DFT results

## MnFe₆Ge (space group Fm3̄m)
DFT-r2SCAN results
bulk modulus: 133 GPa